Rb2MnBr4 in I4/mmm / r2SCAN+U+rVV10 / one-dimensional r.m.s. amplitude of vibration of rubidium atoms at 298 K 0.188 Å / one-dimensional r.m.s. amplitude of vibration of manganese atoms at 298 K 0.128 Å / one-dimensional r.m.s. amplitude of vibration of bromine atoms at 298 K 0.179 Å